formula  system  theory  remark  ¹¹⁵In NQCC (C_Q) [MHz]
amorphous InGaZnO4  In atom (bonded to 6 O; 3.23 Å from the defect) at interstitial H (charge -1; as a hydroxyl; nearest metals Ga at 2.6 Å, Zn at 2.6 Å, Zn at 2.8 Å, In at 2.9 Å and In at 3.1 Å)  HSE06 on r2SCAN geometries  such values missed their lab check, which had only other elements; a learned potential made the glass; metals trap two of the electrons, and in HSE06 such forms are almost never as stable as charge +1  -207